Calculated properties

Q: What does DFT (r2SCAN) give for Pd2TiIn in P4/mmm, no. 123?
A: The colour CIELAB (L*) is 77, the colour CIELAB (a*) is 0.00, the colour CIELAB (b*) is 1 and the colour CIELAB (C*) is 1.

Task: estimate the r2SCAN+rVV10 result for Y2SbS in R-3m.
Answer: colour CIELAB (L*) 60, colour CIELAB (a*) 5, colour CIELAB (b*) -9 and colour CIELAB (C*) 10